DFT results

We ran r2SCAN+rVV10 on titanium diselenide (P6_3mc) (pressure: 4 GPa) (remark: doubtful: it includes the strain energy of another functional's geometry) and found that its relative enthalpy ΔH vs. the R-3m polymorph is -61.53 meV atom⁻¹.